Relaxed structures from a DFT study of the ligand transfer F* + AlCl3 → Cl* + AlFCl2, which hands Cl to a top Zn atom (originally bonded to 5 F) on ZnF2(110)

They can include metastable forms and reference structures, such as a clean host or a free molecule. Learned potentials proposed many of the starting structures, and made any amorphous part.

A slab (AlCl3F96Zn48), relaxed in r2SCAN+rVV10 with the first 40 atoms held:
148
Lattice="13.2354 0 0 6.6177 12.4841 0 0 0 25" pbc="T T F"
F 0.038 0 6
F 6.654 0 6
F 6.655 3.121 6
F 13.273 3.121 6
F 6.655 6.242 6
F 13.272 6.242 6
F 6.656 9.364 6
F 13.272 9.363 6
F 4.474 1.561 6.997
F 11.092 1.561 6.997
F 4.474 4.682 6.997
F 11.091 4.682 6.997
F 4.474 7.803 6.997
F 11.091 7.803 6.997
F 11.091 10.924 6.997
F 17.709 10.924 6.997
Zn 6.56 1.561 7.133
Zn 13.178 1.561 7.133
Zn 6.56 4.682 7.133
Zn 13.178 4.682 7.133
Zn 6.56 7.803 7.133
Zn 13.178 7.803 7.133
Zn 6.56 10.924 7.133
Zn 13.178 10.924 7.133
F 2.024 1.561 7.246
F 8.642 1.561 7.245
F 8.642 4.682 7.246
F 15.259 4.682 7.246
F 8.642 7.803 7.246
F 15.259 7.803 7.245
F 8.642 10.924 7.246
F 15.259 10.924 7.246
Zn 3.267 0 7.311
Zn 9.885 0 7.311
Zn 3.267 3.121 7.311
Zn 9.884 3.121 7.311
Zn 9.884 6.242 7.311
Zn 16.502 6.242 7.311
Zn 9.884 9.363 7.311
Zn 16.502 9.363 7.311
F 13.077 6.261 8.541
F 13.078 9.346 8.541
F 13.079 0 8.554
F 6.462 3.123 8.554
F 13.079 3.133 8.552
F 6.463 6.246 8.559
F 6.464 9.359 8.559
F 13.078 12.474 8.553
F 3.393 3.122 9.261
F 10.017 3.15 9.262
F 3.355 6.253 9.268
F 10.033 6.279 9.295
F 10.033 9.328 9.295
F 16.588 9.355 9.269
F 10.019 12.458 9.263
F 16.629 12.482 9.261
F 1.315 1.555 10.413
F 7.933 1.567 10.412
F 14.553 4.678 10.419
F 14.552 10.931 10.422
Zn 3.303 1.56 10.538
Zn 9.92 1.563 10.536
F 7.931 4.693 10.455
Zn 13.216 6.21 10.494
F 7.935 7.803 10.501
Zn 13.218 9.397 10.495
F 7.931 10.915 10.456
Zn 6.612 0.023 10.553
Zn 6.616 3.131 10.557
Zn 13.231 3.102 10.551
Zn 3.304 4.679 10.556
F 5.281 4.68 10.638
Zn 9.918 4.707 10.597
Zn 6.608 6.246 10.561
F 5.278 7.805 10.637
F 14.528 7.802 10.553
Zn 16.538 7.804 10.567
Zn 6.611 9.361 10.56
Zn 9.919 10.901 10.598
Zn 16.54 10.926 10.559
F 18.516 10.927 10.639
Zn 6.614 12.477 10.557
F 5.289 1.569 10.655
F 11.906 1.555 10.654
F 11.921 4.669 10.66
Zn 9.923 7.803 10.696
F 11.922 10.937 10.661
F 11.958 7.804 10.775
F 3.202 0.034 11.824
F 9.817 3.089 11.823
F 3.198 3.132 11.858
F 9.873 6.21 11.93
F 16.468 6.238 11.864
F 9.871 9.396 11.93
F 16.467 9.369 11.865
F 16.433 12.476 11.857
F 13.426 3.072 12.549
F 13.448 6.095 12.533
F 13.451 9.51 12.534
F 0.098 0.008 12.554
F 6.805 0.053 12.551
F 6.719 3.115 12.554
F 6.634 6.226 12.553
F 6.638 9.381 12.553
Zn 13.365 7.803 13.472
F 11.279 4.605 13.697
F 11.334 7.806 13.688
F 11.282 10.999 13.692
Zn 3.367 0.028 13.778
Zn 3.291 3.137 13.816
Zn 9.975 3.095 13.777
Zn 3.381 6.241 13.814
F 8.729 7.804 13.846
Zn 16.61 9.367 13.817
Zn 16.538 12.472 13.813
F 11.2 1.543 13.887
F 4.581 1.587 13.891
F 4.549 4.658 13.943
F 17.785 10.948 13.943
Zn 13.275 1.548 14.003
Zn 6.655 1.571 14.004
F 8.738 4.592 13.993
Zn 13.255 4.633 13.952
Zn 6.677 4.671 13.984
Zn 9.958 6.219 13.983
F 4.565 7.805 14.007
Zn 6.702 7.803 13.983
F 15.328 7.801 13.974
Zn 9.958 9.389 13.984
Zn 6.679 10.934 13.985
F 8.741 11.018 13.995
Zn 13.258 10.973 13.955
F 8.741 1.531 14.125
F 2.121 1.586 14.121
F 15.306 4.749 14.147
F 15.308 10.86 14.147
F 13.194 -0.001 15.134
F 6.58 3.12 15.133
F 13.21 3.145 15.135
F 6.636 6.236 15.106
F 13.089 6.563 15.121
F 13.091 9.047 15.12
F 6.634 9.372 15.107
F 13.198 12.461 15.136
Al 12.134 7.805 16.099
Cl 10.467 6.205 16.221
Cl 10.475 9.417 16.221
Cl 13.072 7.802 17.975

A slab (AlCl3F96Zn48), relaxed in r2SCAN+rVV10 with the first 40 atoms held:
148
Lattice="13.2354 0 0 6.6177 12.4841 0 0 0 25" pbc="T T F"
F 0.038 0 6
F 6.654 0 6
F 6.655 3.121 6
F 13.273 3.121 6
F 6.655 6.242 6
F 13.272 6.242 6
F 6.656 9.364 6
F 13.272 9.363 6
F 4.474 1.561 6.997
F 11.092 1.561 6.997
F 4.474 4.682 6.997
F 11.091 4.682 6.997
F 4.474 7.803 6.997
F 11.091 7.803 6.997
F 11.091 10.924 6.997
F 17.709 10.924 6.997
Zn 6.56 1.561 7.133
Zn 13.178 1.561 7.133
Zn 6.56 4.682 7.133
Zn 13.178 4.682 7.133
Zn 6.56 7.803 7.133
Zn 13.178 7.803 7.133
Zn 6.56 10.924 7.133
Zn 13.178 10.924 7.133
F 2.024 1.561 7.246
F 8.642 1.561 7.245
F 8.642 4.682 7.246
F 15.259 4.682 7.246
F 8.642 7.803 7.246
F 15.259 7.803 7.245
F 8.642 10.924 7.246
F 15.259 10.924 7.246
Zn 3.267 0 7.311
Zn 9.885 0 7.311
Zn 3.267 3.121 7.311
Zn 9.884 3.121 7.311
Zn 9.884 6.242 7.311
Zn 16.502 6.242 7.311
Zn 9.884 9.363 7.311
Zn 16.502 9.363 7.311
F 6.466 3.142 8.543
F 6.466 6.221 8.543
F 6.476 0.011 8.555
F 13.088 0.004 8.554
F 13.085 3.124 8.557
F 13.085 6.24 8.558
F 6.475 9.353 8.555
F 13.088 9.36 8.555
F 3.381 0.005 9.261
F 9.99 0.033 9.263
F 3.418 3.133 9.269
F 9.945 3.155 9.3
F 3.418 6.23 9.269
F 9.946 6.209 9.3
F 9.99 9.331 9.263
F 16.615 9.358 9.261
F 1.321 1.563 10.444
F 14.565 4.682 10.443
F 14.557 7.8 10.445
F 7.918 1.551 10.486
Zn 6.603 3.088 10.495
Zn 6.603 6.275 10.495
F 7.918 7.812 10.487
F 7.929 10.936 10.454
Zn 9.916 10.927 10.531
F 14.547 10.911 10.455
Zn 16.534 10.921 10.531
Zn 13.216 0.011 10.559
Zn 3.294 1.562 10.56
F 5.281 1.551 10.607
Zn 9.916 1.586 10.612
Zn 13.226 3.125 10.559
Zn 3.304 4.682 10.569
F 7.889 4.682 10.62
Zn 13.226 6.238 10.559
F 5.281 7.813 10.607
Zn 9.916 7.777 10.613
Zn 16.53 7.802 10.559
Zn 6.603 9.386 10.56
Zn 13.216 9.352 10.559
F 11.902 10.914 10.612
F 18.52 10.933 10.612
Zn 13.221 12.462 10.56
F 11.906 1.573 10.653
F 5.307 4.681 10.738
Zn 9.92 4.682 10.693
F 11.912 4.682 10.666
F 11.906 7.79 10.654
F 9.862 9.408 11.82
F 16.48 12.439 11.819
F 3.269 0.016 11.866
F 3.247 3.12 11.872
F 9.844 3.102 11.946
F 16.484 6.243 11.872
F 9.845 6.261 11.947
F 16.504 9.348 11.866
F 6.582 2.985 12.531
F 13.416 3.112 12.545
F 13.416 6.252 12.545
F 6.58 6.378 12.533
F 6.623 9.411 12.561
F 13.357 9.37 12.553
F 13.241 12.436 12.562
F 6.739 12.477 12.552
Zn 6.512 4.681 13.472
F 11.181 4.682 13.713
Zn 3.373 0.026 13.823
F 11.204 1.446 13.82
F 8.652 1.462 13.797
Zn 3.262 3.121 13.829
Zn 16.499 6.243 13.828
F 8.65 7.899 13.796
F 11.203 7.918 13.823
Zn 16.605 9.337 13.823
Zn 9.928 9.41 13.78
Zn 16.549 12.438 13.78
F 4.56 4.681 13.895
F 8.558 4.681 13.946
Zn 6.676 1.532 13.99
Zn 13.252 1.537 13.977
F 4.609 1.644 14.034
Zn 10.017 3.068 13.991
Zn 13.208 4.682 13.964
Zn 10.017 6.296 13.994
F 4.609 7.72 14.037
Zn 6.675 7.832 13.99
Zn 13.251 7.827 13.978
Zn 6.656 10.922 14.013
Zn 13.273 10.927 14.016
F 17.813 10.884 13.961
F 11.195 10.962 13.961
F 2.126 1.538 14.1
F 15.338 4.682 14.147
F 15.361 7.825 14.1
F 15.348 10.89 14.075
F 8.731 10.959 14.074
F 13.153 3.11 15.081
F 6.803 3.408 15.104
F 6.8 5.95 15.107
F 13.146 6.253 15.081
F 13.224 9.373 15.137
F 19.839 12.475 15.136
F 6.602 0.033 15.156
F 6.606 9.333 15.154
Al 7.886 4.679 15.954
Cl 9.543 3.058 16.213
Cl 9.534 6.309 16.214
Cl 6.99 4.667 17.869

A slab (AlCl3F96Zn48), relaxed in r2SCAN+rVV10 with the first 40 atoms held:
148
Lattice="13.2354 0 0 6.6177 12.4841 0 0 0 25" pbc="T T F"
F 0.038 0 6
F 6.654 0 6
F 6.655 3.121 6
F 13.273 3.121 6
F 6.655 6.242 6
F 13.272 6.242 6
F 6.656 9.364 6
F 13.272 9.363 6
F 4.474 1.561 6.997
F 11.092 1.561 6.997
F 4.474 4.682 6.997
F 11.091 4.682 6.997
F 4.474 7.803 6.997
F 11.091 7.803 6.997
F 11.091 10.924 6.997
F 17.709 10.924 6.997
Zn 6.56 1.561 7.133
Zn 13.178 1.561 7.133
Zn 6.56 4.682 7.133
Zn 13.178 4.682 7.133
Zn 6.56 7.803 7.133
Zn 13.178 7.803 7.133
Zn 6.56 10.924 7.133
Zn 13.178 10.924 7.133
F 2.024 1.561 7.246
F 8.642 1.561 7.245
F 8.642 4.682 7.246
F 15.259 4.682 7.246
F 8.642 7.803 7.246
F 15.259 7.803 7.245
F 8.642 10.924 7.246
F 15.259 10.924 7.246
Zn 3.267 0 7.311
Zn 9.885 0 7.311
Zn 3.267 3.121 7.311
Zn 9.884 3.121 7.311
Zn 9.884 6.242 7.311
Zn 16.502 6.242 7.311
Zn 9.884 9.363 7.311
Zn 16.502 9.363 7.311
F 13.078 3.14 8.541
F 13.078 6.224 8.541
F 6.462 0.001 8.555
F 13.078 0.01 8.553
F 6.463 3.125 8.559
F 6.463 6.239 8.559
F 6.461 9.362 8.555
F 13.079 9.354 8.553
F 3.396 0 9.262
F 10.018 0.029 9.263
F 3.353 3.131 9.269
F 10.037 3.158 9.295
F 3.353 6.233 9.269
F 10.037 6.205 9.295
F 10.019 9.335 9.263
F 16.631 9.364 9.261
F 1.318 1.554 10.418
F 14.554 7.81 10.418
F 7.934 10.918 10.412
F 14.551 10.93 10.413
F 7.932 1.571 10.455
Zn 13.219 3.088 10.494
F 7.937 4.682 10.496
Zn 13.219 6.276 10.494
F 7.932 7.792 10.454
Zn 9.921 10.922 10.538
Zn 16.539 10.926 10.538
Zn 6.616 0.008 10.558
Zn 3.306 1.557 10.558
F 5.282 1.558 10.64
Zn 9.92 1.586 10.599
Zn 6.611 3.125 10.56
Zn 3.303 4.682 10.567
F 5.279 4.682 10.639
F 14.529 4.682 10.554
Zn 6.611 6.239 10.56
F 5.282 7.805 10.64
Zn 9.92 7.778 10.599
Zn 16.541 7.807 10.558
Zn 6.616 9.355 10.558
Zn 13.232 9.385 10.555
Zn 6.614 12.463 10.553
F 11.922 1.548 10.661
Zn 9.926 4.681 10.695
F 11.922 7.816 10.661
F 11.907 10.931 10.658
F 18.525 10.917 10.657
F 11.96 4.682 10.777
F 9.817 9.395 11.825
F 16.434 12.453 11.825
F 3.198 0.009 11.859
F 3.232 3.116 11.864
F 9.873 3.091 11.933
F 16.467 6.248 11.863
F 9.871 6.272 11.932
F 16.434 9.355 11.859
F 13.451 2.972 12.53
F 13.452 6.391 12.529
F 6.643 3.105 12.553
F 6.644 6.258 12.553
F 6.723 9.371 12.554
F 13.427 9.412 12.554
F 6.81 12.434 12.552
F 13.339 12.477 12.555
Zn 13.367 4.682 13.463
F 11.282 1.486 13.694
F 11.338 4.683 13.697
F 11.281 7.877 13.693
Zn 3.305 0.014 13.816
Zn 3.379 3.118 13.816
Zn 3.378 6.245 13.816
Zn 16.541 9.349 13.816
Zn 9.983 9.39 13.779
Zn 16.6 12.458 13.78
F 4.553 1.537 13.939
F 8.73 4.68 13.856
F 4.553 7.825 13.937
F 11.204 10.944 13.888
F 17.822 10.905 13.886
Zn 6.679 1.548 13.984
F 8.741 1.468 14.002
Zn 13.259 1.514 13.955
Zn 9.96 3.096 13.987
F 4.566 4.682 14.002
Zn 6.702 4.682 13.984
F 15.328 4.682 13.966
Zn 9.957 6.268 13.984
Zn 6.678 7.815 13.984
Zn 13.258 7.846 13.962
F 8.74 7.897 14
Zn 6.662 10.916 14.006
Zn 13.28 10.93 14.007
F 2.076 1.626 14.149
F 15.363 10.894 14.131
F 8.745 10.952 14.129
F 15.311 7.738 14.151
F 13.204 0.028 15.138
F 6.624 3.112 15.105
F 13.097 3.444 15.115
F 13.094 5.931 15.112
F 6.628 6.251 15.105
F 13.201 9.336 15.141
F 6.571 9.367 15.132
F 13.195 12.481 15.133
Al 12.14 4.686 16.089
Cl 10.483 3.076 16.224
Cl 10.476 6.289 16.221
Cl 13.087 4.698 17.961

A slab (AlCl3F96Zn48), relaxed in r2SCAN+rVV10 with the first 40 atoms held:
148
Lattice="13.2354 0 0 6.6177 12.4841 0 0 0 25" pbc="T T F"
F 0.038 0 6
F 6.654 0 6
F 6.655 3.121 6
F 13.273 3.121 6
F 6.655 6.242 6
F 13.272 6.242 6
F 6.656 9.364 6
F 13.272 9.363 6
F 4.474 1.561 6.997
F 11.092 1.561 6.997
F 4.474 4.682 6.997
F 11.091 4.682 6.997
F 4.474 7.803 6.997
F 11.091 7.803 6.997
F 11.091 10.924 6.997
F 17.709 10.924 6.997
Zn 6.56 1.561 7.133
Zn 13.178 1.561 7.133
Zn 6.56 4.682 7.133
Zn 13.178 4.682 7.133
Zn 6.56 7.803 7.133
Zn 13.178 7.803 7.133
Zn 6.56 10.924 7.133
Zn 13.178 10.924 7.133
F 2.024 1.561 7.246
F 8.642 1.561 7.245
F 8.642 4.682 7.246
F 15.259 4.682 7.246
F 8.642 7.803 7.246
F 15.259 7.803 7.245
F 8.642 10.924 7.246
F 15.259 10.924 7.246
Zn 3.267 0 7.311
Zn 9.885 0 7.311
Zn 3.267 3.121 7.311
Zn 9.884 3.121 7.311
Zn 9.884 6.242 7.311
Zn 16.502 6.242 7.311
Zn 9.884 9.363 7.311
Zn 16.502 9.363 7.311
F 6.463 3.141 8.54
F 6.465 6.221 8.54
F 6.477 0.009 8.553
F 13.089 0.006 8.552
F 13.09 3.127 8.562
F 13.093 6.24 8.57
F 6.475 9.353 8.554
F 13.093 9.357 8.559
F 3.378 0.003 9.259
F 9.988 0.035 9.261
F 3.407 3.137 9.268
F 9.95 3.156 9.3
F 3.407 6.23 9.269
F 9.947 6.21 9.301
F 9.995 9.328 9.262
F 16.604 9.355 9.259
F 1.319 1.565 10.449
F 7.918 1.554 10.482
Zn 6.601 3.09 10.491
F 14.558 4.691 10.477
Zn 6.602 6.274 10.491
F 7.917 7.812 10.483
F 14.55 7.792 10.479
F 7.928 10.933 10.45
Zn 9.915 10.925 10.528
F 14.545 10.91 10.46
Zn 16.534 10.923 10.525
Zn 13.217 0.009 10.554
Zn 3.294 1.559 10.553
F 5.281 1.55 10.597
Zn 9.915 1.588 10.614
Zn 13.222 3.127 10.563
Zn 3.301 4.683 10.569
F 7.888 4.682 10.611
Zn 13.22 6.239 10.591
F 5.28 7.811 10.599
Zn 9.913 7.776 10.616
Zn 16.528 7.801 10.561
Zn 6.601 9.384 10.561
Zn 13.213 9.352 10.565
F 11.902 10.916 10.613
F 18.521 10.933 10.604
Zn 13.222 12.463 10.556
F 11.905 1.572 10.653
F 5.306 4.683 10.73
Zn 9.918 4.683 10.694
F 11.91 4.687 10.677
F 11.904 7.786 10.665
F 9.856 9.409 11.815
F 16.478 12.44 11.813
F 3.266 0.014 11.86
F 3.26 3.114 11.861
F 9.84 3.105 11.948
F 16.493 6.243 11.869
F 16.52 9.355 11.855
F 9.836 6.259 11.952
F 6.574 2.995 12.526
F 13.396 3.111 12.549
F 6.581 6.374 12.527
F 6.744 12.462 12.546
F 13.372 6.254 12.616
F 6.613 9.4 12.564
F 13.344 9.373 12.56
F 13.241 12.452 12.557
Zn 6.486 4.685 13.473
F 11.173 4.68 13.701
Zn 3.369 0.022 13.817
F 11.205 1.432 13.805
F 8.653 1.469 13.786
Zn 3.271 3.107 13.815
Zn 16.475 6.243 13.827
F 8.649 7.904 13.788
F 11.205 7.928 13.805
Zn 16.629 9.343 13.81
Zn 9.929 9.413 13.775
Zn 16.542 12.437 13.775
F 4.546 4.686 13.912
F 11.194 10.968 13.948
Zn 13.254 1.503 13.963
F 4.61 1.64 14.029
Zn 6.679 1.553 13.997
Zn 10.029 3.056 13.993
Zn 13.197 4.649 13.997
F 8.546 4.682 13.97
Zn 10.019 6.305 13.997
F 4.603 7.707 14.044
Zn 6.673 7.814 14.001
Zn 13.251 7.861 14.017
F 15.362 7.851 14.033
Zn 6.659 10.901 14.017
F 17.819 10.89 13.959
Zn 13.278 10.96 13.999
F 2.126 1.528 14.087
F 15.33 4.654 14.074
F 15.354 10.891 14.058
F 8.729 10.953 14.075
F 13.137 3.05 15.085
F 6.789 3.402 15.099
F 6.779 5.953 15.102
F 13.223 9.436 15.145
F 6.611 12.452 15.137
F 6.611 0.053 15.157
F 6.598 9.317 15.162
Cl 13.195 6.248 15.642
Al 7.903 4.679 15.911
Cl 9.554 3.055 16.207
Cl 9.516 6.329 16.21
F 7.226 4.665 17.417

A slab (AlCl3F96Zn48), relaxed in r2SCAN+rVV10 with the first 40 atoms held:
148
Lattice="13.2354 0 0 6.6177 12.4841 0 0 0 25" pbc="T T F"
F 0.038 0 6
F 6.654 0 6
F 6.655 3.121 6
F 13.273 3.121 6
F 6.655 6.242 6
F 13.272 6.242 6
F 6.656 9.364 6
F 13.272 9.363 6
F 4.474 1.561 6.997
F 11.092 1.561 6.997
F 4.474 4.682 6.997
F 11.091 4.682 6.997
F 4.474 7.803 6.997
F 11.091 7.803 6.997
F 11.091 10.924 6.997
F 17.709 10.924 6.997
Zn 6.56 1.561 7.133
Zn 13.178 1.561 7.133
Zn 6.56 4.682 7.133
Zn 13.178 4.682 7.133
Zn 6.56 7.803 7.133
Zn 13.178 7.803 7.133
Zn 6.56 10.924 7.133
Zn 13.178 10.924 7.133
F 2.024 1.561 7.246
F 8.642 1.561 7.245
F 8.642 4.682 7.246
F 15.259 4.682 7.246
F 8.642 7.803 7.246
F 15.259 7.803 7.245
F 8.642 10.924 7.246
F 15.259 10.924 7.246
Zn 3.267 0 7.311
Zn 9.885 0 7.311
Zn 3.267 3.121 7.311
Zn 9.884 3.121 7.311
Zn 9.884 6.242 7.311
Zn 16.502 6.242 7.311
Zn 9.884 9.363 7.311
Zn 16.502 9.363 7.311
F 6.472 0.017 8.547
F 13.091 0.004 8.55
F 6.473 3.124 8.56
F 13.093 3.125 8.561
F 6.471 6.224 8.55
F 13.097 6.242 8.57
F 6.473 9.361 8.553
F 13.095 9.362 8.56
F 3.397 0.01 9.263
F 9.969 0.03 9.26
F 3.4 3.125 9.268
F 9.953 3.151 9.287
F 3.388 6.234 9.269
F 9.954 6.213 9.291
F 9.994 9.339 9.263
F 16.599 9.353 9.259
Zn 13.223 0.006 10.548
F 1.321 1.566 10.457
F 7.902 1.575 10.548
Zn 6.594 3.118 10.549
F 14.552 4.691 10.49
Zn 6.596 6.265 10.518
F 7.918 7.817 10.474
F 14.545 7.789 10.501
F 7.932 10.932 10.453
Zn 9.916 10.925 10.537
F 14.538 10.905 10.45
Zn 16.532 10.919 10.526
Zn 13.222 12.463 10.52
Zn 3.299 1.561 10.559
Zn 9.917 1.582 10.584
F 11.91 1.559 10.636
Zn 13.216 3.125 10.562
Zn 3.296 4.681 10.565
F 7.899 4.669 10.591
Zn 13.213 6.239 10.596
F 5.272 7.82 10.596
Zn 9.911 7.784 10.596
Zn 16.526 7.798 10.569
Zn 13.212 9.35 10.573
Zn 6.599 9.378 10.56
F 11.901 10.916 10.604
F 18.517 10.936 10.612
F 5.294 1.565 10.674
F 5.293 4.668 10.683
Zn 9.913 4.692 10.679
F 11.908 4.687 10.666
F 11.905 7.793 10.654
F 9.873 9.401 11.83
F 16.481 9.366 11.848
F 16.446 12.448 11.809
F 3.27 0.011 11.864
F 3.26 3.116 11.863
F 9.897 3.091 11.898
F 16.509 6.233 11.872
F 9.867 6.281 11.925
F 6.579 6.349 12.509
F 13.252 12.39 12.52
F 6.746 12.474 12.543
F 13.372 3.116 12.553
F 13.333 6.252 12.631
F 6.632 9.405 12.562
F 13.299 9.357 12.584
F 6.548 3.09 12.682
F 8.633 4.64 13.733
Zn 3.335 0.015 13.822
Zn 6.645 1.468 13.817
F 8.634 1.511 13.816
F 11.188 1.46 13.785
Zn 3.294 3.123 13.814
F 11.182 4.696 13.777
Zn 6.606 4.79 13.759
Zn 16.529 6.244 13.831
Zn 9.929 9.393 13.786
Zn 16.561 9.36 13.805
Zn 16.534 12.46 13.764
Zn 13.247 1.527 13.949
Zn 9.994 3.092 13.922
F 8.649 7.89 13.867
F 11.157 7.864 13.924
F 17.787 10.907 13.928
F 4.609 1.616 14.027
F 4.576 4.659 14.001
Zn 13.212 4.658 14.016
F 15.34 4.675 14.044
Zn 9.898 6.253 13.975
F 4.549 7.781 13.996
Zn 13.223 7.825 14.043
F 15.326 7.827 14.021
Zn 6.629 7.851 14.017
Zn 6.636 10.927 13.999
Zn 13.254 10.921 14.022
F 11.182 10.963 13.969
F 2.129 1.55 14.083
F 8.721 10.944 14.071
F 15.324 10.92 14.074
F 6.612 0.075 15.108
F 13.165 3.056 15.1
F 6.597 6.21 15.088
F 19.829 12.48 15.126
F 6.571 9.384 15.164
F 13.209 9.407 15.174
F 7.037 3.58 15.442
Cl 13.208 6.23 15.692
Cl 9.854 2.824 16.271
Cl 9.371 6.12 16.287
Al 8.209 4.259 16.526
F 7.559 4.277 18.026
